Simulation summary

Compound  Functional  Net Bader charge on the adsorbate [e]  Work function change on adsorption (one adsorbate per 1.35 nm²) [eV]  Highest harmonic wavenumber of the adsorbate [cm-1]
CH3C(O)NC adsorbed on Ru(10-15)  rev-vdW-DF2  -0.99  -0.21  3053